Computed values

When Ni4SiGe3 (space group Pm) (-2.4% biaxial strain in the (100) plane) is calculated with LDA, the volume is 12.3 Å³ per atom.
When monoclinic MgCd₄ZnTe₆ (space group Cm) (under biaxial strain of +1% in the (001) plane) is calculated with r2SCAN, the volume is 34.1 Å³ per atom.
When cubic GaIn₃N₄ (space group P4̄3m) is calculated with r2SCAN, the volume is 14.5 Å³ per atom.
When trigonal Sn₄Si₄C₅Ge₃ (space group P3m1) (under biaxial strain of +1.5% in the (101̄0) plane) is calculated with rev-vdW-DF2, the volume is 17.8 Å³ per atom.
When tetragonal HfZrO₄ (space group P4̄m2) (under uniaxial strain of -2% in the [001] direction) is calculated with PBEsol, the volume is 10.8 Å³ per atom.
When tetragonal Sn₂CGe (space group P4̄m2) (under an applied pressure of 6 GPa) is calculated with PBEsol, the volume is 20.3 Å³ per atom.
When hexagonal CSi₅ (space group P6̄m2) (under biaxial strain of +1% in the (0001) plane) is calculated with Tersoff (force field), the volume is 16.6 Å³ per atom.
When monoclinic LaScTa₂O₈ (space group Cm) (under biaxial strain of +2% in the (001) plane) is calculated with MACE-MPA-0 (machine-learned potential), the volume is 14.3 Å³ per atom.